Experimentally, CaCuO2 (P4/mmm) has an ordered moment of 0.51 μB (for Cu). With r2SCAN+U, we obtain for CaCuO2 (C2/m) a largest atomic moment of 0.66 μB, a magnetisation of 0.00 T and a lead of parallel spins over the best other order of -3 meV per magnetic atom.
Calculations on tungsten dioxide (WO2) (Fm-3m) with HSE06 yield a largest atomic moment of 1.11 μB, a magnetisation of 0.78 T and a lead of parallel spins over the best other order of 4 meV per magnetic atom.
Calculations on Li2Rh (P63/mmc) with r2SCAN (remark: the magnetic order is undecided) yield a largest atomic moment of 0.15 μB, a magnetisation of 0.00 T, a size of the spin polarisation at Fermi level of 0.00 % and a lead of parallel spins over the best other order of 0.0 meV per magnetic atom.
Calculations on Y2Cu2O5 (Pnma) with r2SCAN+U yield a largest atomic moment of 0.62 μB, a magnetisation of 0.00 T and a lead of parallel spins over the best other order of -42 meV per magnetic atom.
Calculations on LiCa2NiN2 (Pmmm) with r2SCAN (remark: the magnetic order is undecided) yield a largest atomic moment of 0.70 μB, a magnetisation of 0.04 T, a size of the spin polarisation at Fermi level of 17 % and a lead of parallel spins over the best other order of 0.0 meV per magnetic atom.
With r2SCAN, we obtain for NaCa3Zr4N8 (R-3m) (remark: the magnetic order is undecided) a largest atomic moment of 0.12 μB, a magnetisation of 0.04 T and a size of the spin polarisation at Fermi level of 49 %.
Experimentally, Co2MnSn (Fm-3m) has an ordered moment of 3.6 μB (L2_1, for Mn). Experimentally, Co2MnSn (Fm-3m) has a saturation magnetisation of 0.993 T (298 K, effective magnetisation, includes small anisotropy contribution; 100 nm film, ferromagnetic resonance). Calculations on Co2MnSn (Fm-3m) with r2SCAN yield a largest atomic moment of 3.40 μB, a magnetisation of 1.15 T, a size of the spin polarisation at Fermi level of 29 % and a lead of parallel spins over the best other order of 103 meV per magnetic atom.
Calculations on Y5NiSe4 (I4/m) with r2SCAN (remark: the magnetic order is undecided) yield a largest atomic moment of 0.08 μB, a magnetisation of 0.04 T and a size of the spin polarisation at Fermi level of 52 %.